Computed values

TiNBr/GaSe vdW heterojunction / r²SCAN+rVV10 / interfacial binding energy (E<sub>b</sub>): 11.2 meV Å⁻² / vdW gap width: 3.53 Å / interface dipole energy: 0.00142 eV
Fm-3m CaF<sub>2</sub> (110)/Pm-3m LaAlO<sub>3</sub> (110), fit 2 / r²SCAN+rVV10 with HSE06 band edges / ΔE<sub>v</sub> (CaF<sub>2</sub> relative to LaAlO<sub>3</sub>): -3.53 eV / ΔE<sub>c</sub> (CaF<sub>2</sub> relative to LaAlO<sub>3</sub>): 1.09 eV
P-4m2 Si<sub>3</sub>Ge (110) [diamond structure (100)] covered by Fm-3m CaF<sub>2</sub> (110), fit 2 / r²SCAN+rVV10 / shortest interatomic distance across the interface: 1.73 Å
I-42d CuInS<sub>2</sub> (110) covered by F-43m GaP (110) / r²SCAN+rVV10 / work of separation: 1.64 J m-2 / shortest interatomic distance across the interface: 2.24 Å / interface dipole potential: 0.00804 eV
alpha-Zn<sub>3</sub>P<sub>2</sub>, start: r²SCAN / G₀W₀@r²SCAN / minimum direct gap from r²SCAN-based G₀W₀: 1.20 eV / E<sub>g</sub>,dir − E<sub>g</sub> (G0W0 on r2SCAN): 0.00 eV; vs experiment: band gap = 1.5 eV (300 K, direct)
Cu<sub>2</sub>Mg<sub>11</sub>S<sub>12</sub> (P-3m1) / r2SCAN meta-GGA / net magnetic moment μ: 0.00 μ_B/atom
I-42d CuGaS<sub>2</sub> (110)/Fm-3m LiCl (100) / r²SCAN+rVV10 with HSE06 band edges / ΔE<sub>v</sub> (CuGaS<sub>2</sub> relative to LiCl): 2.68 eV / ΔE<sub>c</sub> (CuGaS<sub>2</sub> relative to LiCl): -3.03 eV
MoTeS/MoSSe vdW heterojunction / r²SCAN+rVV10 with HSE06 band edges (remark: this method failed a lab check: barrier for holes) / ΔE<sub>v</sub> (MoSSe relative to MoTeS): 0.590 eV
Fm-3m KBr (100)/Fm-3m BaS (100) / r²SCAN+rVV10 with HSE06 band edges / ΔE<sub>v</sub> (KBr relative to BaS): -1.42 eV / ΔE<sub>c</sub> (KBr relative to BaS): 1.03 eV
F-43m SiC (110) covered by P4<sub>2</sub>/mnm SnO<sub>2</sub> (110) / r²SCAN+rVV10 / work of separation: 1.81 J m-2 / shortest interatomic distance across the interface: 1.68 Å / interface dipole potential: 0.891 eV
F-43m ZnTe (100)/Pbam PbZrO<sub>3</sub> (001) / r²SCAN+rVV10 with HSE06 band edges / ΔE<sub>v</sub> (ZnTe relative to PbZrO<sub>3</sub>): 1.56 eV / ΔE<sub>c</sub> (ZnTe relative to PbZrO<sub>3</sub>): 0.0576 eV
Pm-3m BaSnO<sub>3</sub> (100) covered by I4/mcm Pt<sub>3</sub>Ge (101) / r²SCAN+rVV10 (remark: this method failed a lab check: work of separation) / work of separation: 1.75 J m-2
C2/m Ni<sub>3</sub>Sn<sub>4</sub> (001) covered by P6<sub>3</sub>/mmc Co (10-10) / r²SCAN+rVV10 / work of separation: 2.84 J m-2 / shortest interatomic distance across the interface: 2.31 Å / contact potential difference V<sub>CPD</sub>: 0.417 eV
P6<sub>3</sub>mc AlN (11-20) covered by I-42d CuInSe<sub>2</sub> (101) / r²SCAN+rVV10 / work of separation: 1.03 J m-2 / shortest interatomic distance across the interface: 1.88 Å / interface dipole potential: 0.656 eV
P6<sub>3</sub>/mmc CaIn<sub>2</sub>P<sub>2</sub> (10-10)/P6<sub>3</sub>/mmc SrIn<sub>2</sub>P<sub>2</sub> (10-10) / r²SCAN+rVV10 with HSE06 band edges / ΔE<sub>v</sub> (CaIn<sub>2</sub>P<sub>2</sub> relative to SrIn<sub>2</sub>P<sub>2</sub>): 0.0426 eV / ΔE<sub>c</sub> (CaIn<sub>2</sub>P<sub>2</sub> relative to SrIn<sub>2</sub>P<sub>2</sub>): 0.182 eV
Fm-3m Li<sub>2</sub>Te (110)/Fm-3m Mg<sub>2</sub>Ge (110), fit 3 / r²SCAN+rVV10 with HSE06 band edges / ΔE<sub>v</sub> (Li<sub>2</sub>Te relative to Mg<sub>2</sub>Ge): -1.71 eV / ΔE<sub>c</sub> (Li<sub>2</sub>Te relative to Mg<sub>2</sub>Ge): 0.785 eV
Nb<sub>2</sub>CuSi<sub>2</sub> (Immm) / r2SCAN meta-GGA / adhesion work on the Cu(001) surface (r2SCAN meta-GGA): 3.31 J m-2 / interfacial energy with Cu(001) (r2SCAN): 0.83 J m-2 / W<sub>ad</sub>/W<sub>coh</sub> with Cu(001) (r2SCAN): 0.95
R-3c Al<sub>2</sub>O<sub>3</sub> (0001) covered by R-3m Sr<sub>3</sub>V<sub>2</sub>O<sub>8</sub> (0001) / r²SCAN+rVV10 / work of separation: 2.01 J m-2 / shortest interatomic distance across the interface: 1.80 Å / interface dipole potential: -1.79 eV
BeTe (110) covered by HfSi / r²SCAN with HSE06 band edges (remark: this method failed a lab check: a barrier's change between two contacts on one III–V crystal; this method failed a lab check: a barrier's change between two nitrides or other such compounds on Si or Ge) / Φ<sub>Bn</sub>: 2.23 eV / Φ<sub>Bp</sub>: 0.182 eV
P-3m1 MgO<sub>2</sub>H<sub>2</sub> (0001)/R-3m Ba<sub>3</sub>P<sub>2</sub>O<sub>8</sub> (0001) / r²SCAN+rVV10 with HSE06 band edges / ΔE<sub>v</sub> (MgO<sub>2</sub>H<sub>2</sub> relative to Ba<sub>3</sub>P<sub>2</sub>O<sub>8</sub>): -0.920 eV / ΔE<sub>c</sub> (MgO<sub>2</sub>H<sub>2</sub> relative to Ba<sub>3</sub>P<sub>2</sub>O<sub>8</sub>): -1.44 eV
ZnSe (001) covered by Rh / r2SCAN meta-GGA / interface energy: 1.32 J m-2
I4/mmm Ca4Sb2O(001) on Imm2 SrSi6N8(100) / r²SCAN+rVV10 / work of separation: 1.69 J m-2 / shortest interatomic distance across the interface: 2.42 Å / interface dipole potential: -0.903 eV
tetragonal Ba<sub>2</sub>YTaO<sub>6</sub> / r2SCAN meta-GGA / formation energy: -3.48 eV atom⁻¹
Pnma HfSi(210) on Fd-3m C(100) / r²SCAN+rVV10 with HSE06 band edges (remark: this method failed a lab check: a barrier's change between two metals on one substrate) / Φ<sub>Bn</sub>: 4.29 eV / Φ<sub>Bp</sub>: 1.01 eV
PbGe<sub>7</sub>O<sub>16</sub> (Cmmm) / r2SCAN meta-GGA / net magnetic moment μ: 0.00 μ_B/atom
Fm-3m MgSe(100) on P63mc GaN(11-20) / r²SCAN+rVV10 with HSE06 band edges / ΔE<sub>v</sub> (MgSe relative to GaN): 0.511 eV / ΔE<sub>c</sub> (MgSe relative to GaN): -0.152 eV
P4/mmm MnIr(110) on I4/mmm Ba2HfS4(110) / r²SCAN+rVV10 / shortest interatomic distance across the interface: 2.36 Å / interface dipole potential: 0.575 eV
Ce(001) on BaO-ended BaZrO3(001) (cubic perovskite structure) / r²SCAN+rVV10 with HSE06 band edges / Φ<sub>Bn</sub>: 0.409 eV
Fm-3m Al (111)/P6<sub>3</sub>mc InN (0001)B Schottky contact, fit 4 / r²SCAN+rVV10 with HSE06 band edges (remark: this method failed a lab check: a barrier's change between two metals on one substrate) / Φ<sub>Bp</sub>: 1.52 eV
β-Al<sub>0.5</sub>In<sub>0.25</sub>Ga<sub>1.25</sub>O<sub>3</sub>/β-Ga<sub>0.5</sub>Al<sub>1.5</sub>O<sub>3</sub>, coherently strained to (−201)-oriented β-Al<sub>0.5</sub>Ga<sub>1.5</sub>O<sub>3</sub> / a dielectric-dependent hybrid with spin–orbit coupling / ΔE<sub>c</sub> (β-Ga0.5Al1.5O3 relative to β-Al0.5In0.25Ga1.25O3): 0.963 eV / theoretical E<sub>g</sub>(β-Al<sub>0.5</sub>In<sub>0.25</sub>Ga<sub>1.25</sub>O<sub>3</sub>): 5.24 eV / theoretical E<sub>g</sub>(β-Ga0.5Al1.5O3): 6.79 eV
Amm2 BaTiO<sub>3</sub> (010) covered by Fm-3m SrF<sub>2</sub> (110) / r²SCAN+rVV10 / work of separation: 0.874 J m-2 / shortest interatomic distance across the interface: 2.40 Å / interface dipole potential: -1.42 eV
I4/mcm TiSb<sub>2</sub> (112) covered by R-3m PdCoO<sub>2</sub> (0001), fit 2 / r²SCAN+rVV10 / work of separation: 3.80 J m-2 / shortest interatomic distance across the interface: 2.45 Å / contact potential difference V<sub>CPD</sub>: 0.162 eV